Calculated properties

| crystal | symmetry | system | method | remark | result |
|---|---|---|---|---|---|
| baddeleyite-type hafnium dioxide | - | (N_O–N_O) defect complex, O sites with 4 Hf ligands, mean bond length 2.20 Å, and 4 Hf ligands, mean bond length 2.20 Å, net spin moment 0 μB when the charge is 0 and 1 μB when it is -1, metastable geometry at charge 0 | DD-r2SCAN | one charge is never the lowest (negative U) | trap level E_t − E_v (0/-1) 3.05 eV; trap depth E_c − E_t (0/-1) 3.53 eV |
| 4H-silicon carbide | P6₃mc, No. 186 | (Sc_Si–O_C) defect complex, charge-state-specific ground-state geometry | r2SCAN | not checked against measurements | trap level E_t − E_v (+1/0) 2.03 eV; pressure coefficient of the energy separation from the VBM up to the (+1/0) level 22 meV/GPa; pressure dependence of the (+1/0) level depth below E_C, d(E_C − E_T)/dP -20 meV/GPa |
| (CF)_S in free-standing monolayer 2H-WS₂ | - | - | HSE06 | such values missed their lab check | trap level E_t − E_v (0/-1) 0.66 eV; trap depth E_c − E_t (0/-1) 1.70 eV; (0/-1) charge transition level relative to the vacuum level -5.45 eV |
| Ir_i in amorphous Ta₂O₅ | - | average of the lowest-energy sites of the cells | PBEsol on r2SCAN geometries | not checked against measurements; a learned potential made the glass | trap level E_t − E_v (+3/+1) 1.68 eV; trap level E_t − E_v (+1/-1) 2.38 eV |